LaIrSi2P (I4mm) by r²SCAN+rVV10 -> formation energy -0.97 eV/atom
BeBiO2F (P4mm, #99) by r2SCAN meta-GGA -> formation energy -2.15 eV/atom
Ga2InSe2S (P1, #1) by r²SCAN+rVV10 -> formation energy -0.68 eV/atom
K2(N3)I (P4/mbm) by r2SCAN meta-GGA -> formation energy -0.69 eV/atom
Ti4ZrNa4O12 (P-3, #147) by r2SCAN meta-GGA -> formation energy -3.02 eV/atom
Na2TeI2Cl4 (C2/m) by r²SCAN+rVV10 -> formation energy -1.11 eV/atom
perovskite potassium magnesium hydride by r2SCAN meta-GGA -> formation energy -0.36 eV/atom
Sr2Ba3Ge3 (Ima2, #46) by DFT (PBE) -> formation energy -0.52 eV/atom